Crystal; Symmetry; Case; Method; Remark; Result; lab value
orthorhombic tridymite (O2Si); C2221; (001)-plane biaxial strain: -1%; non-SCC DFTB (tight binding); -; "energy relative to the unstrained cell 0.630 meV/atom; mean in-plane stress, positive in tension -0.725 GPa"; -
C5W6; C2/m; -; DFT (LDA); -; mean distance from the W site to its 5 nearest neighbours 2.172 Å; -
Cd3S2Se; I-4m2; -; PET-MAD-S 1.6 (machine-learned potential); -; "elastic constant C44 22.04 GPa; Poisson's ratio (Hill average) 0.381; longitudinal speed of sound in a polycrystal 3.889 km/s; transverse speed of sound in a polycrystal 1.707 km/s; elastic Debye temperature 192.6 K"; -
wurtzite MgTe; P63mc; -; PBEsol+D3; -; bulk modulus 39 GPa; -
NbSi4TaV2; Pmmm; at 16 GPa; PET-OMAD-S (machine-learned potential); -; volume 13.0 Å³ per atom; -
chalcopyrite CuInSe2; I-42d; under biaxial strain of +1.5% in the (001) plane, other dimensions fixed; SevenNet-0 (machine-learned potential); -; "energy relative to the unstrained cell 3.500 meV/atom; mean in-plane stress, positive in tension 1.421 GPa"; -
FeHf2LiO6; Amm2; -; DFT-PBEsol; "not the ground state; doubtful"; hole mass (harmonic mean over directions) 1.894 m_e; -
ferroelectric orthorhombic HfO2; -; shear strain of +4.5% between the [100] and [010] directions; DFT-PBEsol; -; "energy relative to the unstrained cell 9.467 meV/atom; shear stress 6.064 GPa"; -
Ti3NbSi8; C222; -; optB86b-vdW; -; energy of formation -0.57 eV per atom; -
CoHfP; Pnma; -; DFT-PBEsol; -; volume 13.2 Å³ per atom; -
O2Ti; P42/nmc; in the ZrO2 lattice; WC; -; calculated band gap 1.72 eV; unstrained O2Ti (anatase, I41/amd): band gap 3.25 eV
VSSe; P-3m1; -; vdW-DF-cx; -; "density of states at the Fermi level 0.568 states/eV per atom; spin polarisation near the Fermi level -10.83 %; largest spin moment on one atom 0.636 μB"; -